* ordered Hf$_{0.5}$Zr$_{0.5}$O$_2$ (Pc), $\mathrm{Ga_{Hf}}$-$\mathrm{W_{Hf}}$, polar orthorhombic phase, Hf and Zr in alternate (001) planes, charge -1, spin 1, about C1 symmetry, nucleus: Zr with 7 O at 2.08 to 2.29 Å, 3.38 Å from the atom with the most spin: PBEsol on HSE06 geometries (remark: not checked against measurements) quadrupole coupling eQVzz/h of ⁹¹Zr 26.4 MHz
* N$_2$/θ-TaN(0001) with a full monolayer of NH on the next-layer N positions, associative (non-dissociative) adsorption at 1.12 nm⁻²: vdW-DF2 (remark: not checked against measurements; an idealized termination) adsorption energy (negative if bound) -0.13 eV
* polar orthorhombic (Pca21) ZrO2 with Mg on 3.12% of the cation sites and Ta on 6.25% of the cation sites, stress-free, one quasi-random Zr29Ta2MgO64 cell, uniform polarization reversal with the polar and spacer layers swapping roles: r2SCAN+rVV10 (remark: not checked against measurements) energy of the reversed state relative to the start, with the dopants left in place -1.2 meV per formula unit, spontaneous polarization (half the charge switched along c) 53.3 μC/cm²
* ferroelectric orthorhombic HfO$_2$, point defect $\mathrm{O_{i}}$, net magnetization 0 μB (q = +2), 1 μB (q = +1), metastable geometry for q = +2: DD-r2SCAN (remark: one charge is never the lowest (negative U); the host itself traps this carrier about as well) transition level above valence band (+2/+1) 0.58 eV, transition level below conduction band (+2/+1) 6.29 eV
* α-cristobalite SiO$_2$(101) with a single-silanol surface concentration of 4.9 × 10¹⁴ cm⁻², reaction O-Si(NMe2)3* + NH3 → O-Si(NH2)(NMe2)2* + HNMe2 (co-reactant's ligand exchange; following O-H* + Si(NMe2)4 → O-Si(NMe2)3* + HNMe2; the grafted Si is bonded to one O of the surface), simulation box cross-sectional area: 1.63 nm2: transition-state theory on RPBE//r2SCAN+rVV10 (remark: r2SCAN+rVV10 missed its lab check on barriers; a higher saddle may lie on the way) log10 of the rate of crossing the barrier in s⁻¹ (from the gas at 1 Torr, per free site, 100 °C) -21.6, log10 of the rate of crossing the barrier in s⁻¹ (from the gas at 1 Torr, per free site, 200 °C) -16.9, log10 of the rate of crossing the barrier in s⁻¹ (from the gas at 1 Torr, per free site, 300 °C) -13.9, log10 of the rate of crossing the barrier in s⁻¹ (from the gas at 1 Torr, per free site, 400 °C) -11.7, log10 of the rate constant of crossing the barrier in s⁻¹ (from the adsorbed state, 100 °C) -15.0, log10 of the rate constant of crossing the barrier in s⁻¹ (from the adsorbed state, 200 °C) -9.7
* the aqueous cleavage of the Si-N bond of SiF3-NHSiF3 (a cluster model of silicon nitride) by water (helped by H3PO4), 3 further explicit waters, etchant at 1 mol/L, associative path: ωB97M-V/SMD//B3LYP-D4 (remark: this method missed its lab check) electronic energy of the fourth transition state relative to the separated reactants (H transfer) -94.7 kJ/mol, electronic energy of the fourth intermediate relative to the separated reactants (adduct) -95.4 kJ/mol, electronic energy of the fifth transition state relative to the separated reactants (Si-O breaks and H transfer) -44.1 kJ/mol, electronic energy of the fifth intermediate relative to the separated reactants (adduct) -64.6 kJ/mol, electronic energy of the sixth transition state relative to the separated reactants (Si-N breaks) -60.4 kJ/mol, electronic energy of the product complex relative to the separated reactants -82.3 kJ/mol
* monoclinic ZrO2 (P21/c), C on O's site next to Mg on Zr's site, in its lowest form at each charge: DD-r2SCAN (remark: not checked against measurements) lowest principal value of the elastic dipole (positive if it expands the crystal) (charge +4, Fermi level at the valence band top) 4.1 eV, middle principal value of the elastic dipole (positive if it expands the crystal) (charge +4, Fermi level at the valence band top) 13.6 eV, highest principal value of the elastic dipole (positive if it expands the crystal) (charge +4, Fermi level at the valence band top) 23.9 eV
* In-Ga-Zn oxide (amorphous, 3:2:1 metal atomic ratio), O atom (bonded to 3 In and 1 Zn; 3.96 Å from the defect) at interstitial H (charge +1; as a hydroxyl; nearest metals Ga at 2.3 Å, Zn at 2.5 Å, Ga at 2.7 Å, In at 2.7 Å and Ga at 3.0 Å): LAK on r2SCAN geometries (remark: such values missed their lab check; a learned potential made the glass) quadrupole coupling C_Q of ¹⁷O -2.24 MHz